At the r2SCAN with HSE06 band edges level, the Al_Ti defect in TiIn2O5 (Pnma) (remark: further charges may be stable) shows a transition level ε(2+/0) measured from the VBM of 0.89 eV, a transition level ε(2+/0) measured down from the CBM of 2.80 eV, a transition level ε(0/-) measured from the VBM of 1.21 eV and a transition level ε(0/-) measured down from the CBM of 2.48 eV.
According to HSE06, the Hf_Nb defect in R-Nb2O5 has a transition level ε(2+/-) measured from the VBM of 1.60 eV and a transition level ε(2+/-) measured down from the CBM of 2.21 eV.
At the DD-RSH-CAM level, Al on Zn's site in RbZn2(HPO4)(PO4) (P-1) (site 2i at 0.11 0.12 0.77) shows a transition level ε(+/-) measured from the VBM of 7.81 eV and a transition level ε(+/-) measured down from the CBM of 1.34 eV.
According to HSE06, the H_i defect in defect chalcopyrite Ga2ZnTe4 (I-4) has a transition level ε(+/-) measured from the VBM of 1.11 eV and a transition level ε(+/-) measured down from the CBM of 0.69 eV.